Crystal & Symmetry & Functional & Result \\
\hline
Ta33Zn7 & P21/m & r2SCAN & density 15.34 g/cm³; cohesive energy 6.79 eV/atom; states at Fermi level 0.99 per eV per atom \\
Li2Pd2Zn & I4/mmm & r2SCAN & density 6.82 g/cm³; energy above competing phases 42 meV/atom; cohesive energy 3.02 eV/atom; states at Fermi level 0.23 per eV per atom \\
KO6SbSr3 & C2/c & r2SCAN & density 4.97 g/cm³; cohesive energy 4.84 eV/atom \\
Pt6SnBi & Cmcm & r2SCAN & density 17.81 g/cm³; energy above competing phases 67 meV/atom; cohesive energy 5.15 eV/atom; states at Fermi level 0.55 per eV per atom \\
C2UZr & Fd-3m & r2SCAN & density 10.30 g/cm³; energy above competing phases 6 meV/atom; cohesive energy 7.23 eV/atom; states at Fermi level 0.42 per eV per atom \\
Cu4Hf3Sn4 & I-42m & r2SCAN & density 9.20 g/cm³; cohesive energy 4.58 eV/atom; states at Fermi level 0.037 per eV per atom \\
Bi6O4Sr13 & P4mm & r2SCAN & density 5.75 g/cm³; energy above competing phases 27 meV/atom; cohesive energy 3.90 eV/atom \\
Li3IrPd4Cd4In4 & P-43m & r²SCAN+rVV10 & density 9.52 g/cm³; energy above competing phases 18 meV/atom; cohesive energy 3.33 eV/atom; states at Fermi level 0.34 per eV per atom \\
O12TaWY5 & P-1 & r2SCAN & density 6.60 g/cm³; energy above competing phases 38 meV/atom; cohesive energy 7.22 eV/atom \\
MgWO4·H2O & P-1 & r2SCAN & density 4.80 g/cm³; energy above competing phases 35 meV/atom; cohesive energy 5.26 eV/atom \\
CrHfMnO7 & R-3 & r²SCAN+U+rVV10 & density 5.36 g/cm³; energy above competing phases 48 meV/atom \\
Mg12TcTe16Zn3 & I-43m & r²SCANh & density 4.16 g/cm³; energy above competing phases 62 meV/atom \\
Ge5KNi10 & P4/m & r2SCAN & density 7.57 g/cm³; energy above competing phases 115 meV/atom; cohesive energy 4.32 eV/atom; states at Fermi level 0.48 per eV per atom \\
CuV3N2 & P-6m2 & r2SCAN & density 6.69 g/cm³; cohesive energy 5.36 eV/atom; states at Fermi level 0.171 per eV per atom \\
Hf2N4SrZr & R-3m & r2SCAN & density 9.48 g/cm³; energy above competing phases 18 meV/atom; cohesive energy 6.70 eV/atom; states at Fermi level 0.20 per eV per atom \\
AuGe6P6 & C2/m & r2SCAN & density 4.71 g/cm³; energy above competing phases 80 meV/atom; cohesive energy 3.59 eV/atom; states at Fermi level 0.28 per eV per atom \\
N12Ni11PoZr36 & Pmm2 & r2SCAN & density 7.26 g/cm³; energy above competing phases 26 meV/atom; cohesive energy 6.29 eV/atom; states at Fermi level 0.55 per eV per atom \\
C2Nb2V & C2/m & r2SCAN & density 7.09 g/cm³; energy above competing phases 37 meV/atom; cohesive energy 7.16 eV/atom; states at Fermi level 0.41 per eV per atom \\
Au4Hf3Sn4 & Pmn21 & r2SCAN & density 12.07 g/cm³; cohesive energy 4.50 eV/atom; states at Fermi level 0.16 per eV per atom \\
Zn2Ga2O5 & Cmcm & r2SCAN & density 5.55 g/cm³; energy above competing phases 97 meV/atom; cohesive energy 4.37 eV/atom \\
Cu3GaHg4 & P4/mmm & r2SCAN & density 12.59 g/cm³; energy above competing phases 205 meV/atom; cohesive energy 1.89 eV/atom; states at Fermi level 0.29 per eV per atom \\
B4F2Ti3 & P-3m1 & r2SCAN & density 4.21 g/cm³; energy above competing phases 56 meV/atom; cohesive energy 6.29 eV/atom; states at Fermi level 0.21 per eV per atom \\
K2Mg3Mo6O16 & P-3m1 & r2SCAN & density 4.78 g/cm³; energy above competing phases 35 meV/atom; cohesive energy 5.50 eV/atom \\
ordered K0.5Li0.5ScTe2 & Cmcm & r²SCAN+rVV10 & density 4.67 g/cm³; energy above competing phases 71 meV/atom; cohesive energy 3.99 eV/atom \\
In4Sb3P & Pmm2 & r²SCAN+rVV10 & density 5.52 g/cm³; energy above competing phases 25 meV/atom; cohesive energy 3.03 eV/atom; states at Fermi level 0.00 per eV per atom \\
BaF6Re & R-3m & r2SCAN & density 6.09 g/cm³; energy above competing phases 5 meV/atom; cohesive energy 4.97 eV/atom \\
InGa6TcSi8O28 & P1 & r2SCAN & density 4.46 g/cm³; cohesive energy 5.73 eV/atom \\
AcO4V & Pna21 & r2SCAN & density 6.60 g/cm³; energy above competing phases 29 meV/atom; cohesive energy 6.53 eV/atom \\
NiAgAl & P4mm & r2SCAN & density 7.86 g/cm³; energy above competing phases 68 meV/atom; cohesive energy 4.09 eV/atom; states at Fermi level 0.36 per eV per atom \\
silicon monotelluride & R3m & r2SCAN & density 5.08 g/cm³; cohesive energy 3.20 eV/atom; states at Fermi level 0.013 per eV per atom \\
B2Ni3Tb & P6/mmm & r2SCAN & density 8.93 g/cm³; energy above competing phases 75 meV/atom; states at Fermi level 0.61 per eV per atom \\
Ca12CoMn3O48Zr16 & P1 & r2SCAN & density 4.59 g/cm³; energy above competing phases 49 meV/atom; cohesive energy 6.73 eV/atom \\